DFT results

[r2SCAN-D4//ωB97X-D3(BJ)] the gas-phase ion-pair formation e⁻ + NiO2 → NiO⁺ + O⁻ + e⁻ (remark: not checked against measurements; a ground state's spin is unsure): thermodynamic energy threshold E_thr at 0 K = 10.98 eV